Calculated properties

Crystal	Space group	System	Theory	Remark	Result
trigonal C2 K2 Pt1	P-3m1, no. 164	-2% (0001) biaxial strain	PBE	-	energy relative to the unstrained structure 5.118 meV atom⁻¹; ⟨σ∥⟩ (tension positive) -1.221 GPa
cubic Mg1 Sc4 Se8 Zn1	F-43m, no. 216	-3% equibiaxial strain in (001), other strain components zero	MACE-MPA-0 (machine-learned potential)	-	energy relative to the unstrained structure 17.70 meV atom⁻¹; ⟨σ∥⟩ (tension positive) -4.007 GPa
rhombohedral Al1 N4 Sc1 Y2	R-3m, no. 166	+0.5% (10-10) biaxial strain	PET-OMat-S (machine-learned potential)	-	energy relative to the unstrained structure 0.598 meV atom⁻¹; ⟨σ∥⟩ (tension positive) 1.560 GPa
hexagonal Mo1 S2 Se2 W1	P-6m2, no. 187	-3% (0001) biaxial strain	PET-OMAD-S+D3(BJ) (machine-learned potential)	-	energy relative to the unstrained structure 29.71 meV atom⁻¹; ⟨σ∥⟩ (tension positive) -9.415 GPa
BaSrTi2O6	I4mm	-2.4% biaxial strain in the (001) plane	r²SCAN	-	energy relative to the unstrained structure 14.94 meV atom⁻¹; ⟨σ∥⟩ (tension positive) -7.793 GPa
orthorhombic Co1 Ni1 Si2	Pmc21, no. 26	-0.8% (001) biaxial strain	PET-OMat-S (machine-learned potential)	-	energy relative to the unstrained structure 1.269 meV atom⁻¹; ⟨σ∥⟩ (tension positive) -2.179 GPa
InGaO3	Cm	-2% uniaxial strain along [010]	PBE	doubtful: it includes the strain energy of another functional's geometry	energy relative to the unstrained structure 9.734 meV atom⁻¹
monoclinic As4 Ba3 Cd2	C2/m, no. 12	-3.6% uniaxial strain parallel to [010]	PET-MAD-S 1.6+D3(BJ) (machine-learned potential)	-	energy relative to the unstrained structure 7.542 meV atom⁻¹; uniaxial stress (tension positive) -2.238 GPa
orthorhombic ordered Zr0.5Ti4.5Ge3	Amm2, no. 38	+1.6% (010) biaxial strain	PET-OMat-S (machine-learned potential)	-	energy relative to the unstrained structure 5.616 meV atom⁻¹; ⟨σ∥⟩ (tension positive) 3.291 GPa
trigonal Co1 Ni2 Si6	P-3m1, no. 164	+4.5% [1-100]/[0001] shear strain	SevenNet-l3i5 (machine-learned potential)	-	energy relative to the unstrained structure 2.127 meV atom⁻¹; shear stress component 1.188 GPa
hexagonal C1 F1 K1 O3 Sr1	P-6m2, no. 187	ε = +4.5% along [0001], all other strain components zero	PBEsol	-	energy relative to the unstrained structure 8.242 meV atom⁻¹; uniaxial stress (tension positive) 3.720 GPa
Sc3InN4	R-3m	+0.8% biaxial strain in the (0001) plane	PET-MAD-S 1.6 (machine-learned potential)	-	energy relative to the unstrained structure 2.107 meV atom⁻¹; ⟨σ∥⟩ (tension positive) 3.587 GPa